DFT results

Crystal; Symmetry; Theory; net magnetization [μB/atom]
tetragonal Mg₂O₈V₂Zn; #82; HSE06; 0.00